DFT results

Within GGA-PBE, AlScGa₄N₆ [Cm] is found to have an E_f of -0.76 eV/atom. Sn₃Ge₂Si [P3m1] was studied in GGA-PBE, where its E_f equals 0.06 eV/atom.